{"formula": "B3 Ca1 Mo1", "sg": "P2_1/m, No. 11", "case": "neutral vacancy on the molybdenum sublattice, Mo-rich", "xc": "r2SCAN", "unrelaxed formation energy E_f [eV]": 4.48, "change in total magnetic moment [μ_B]": 0.0}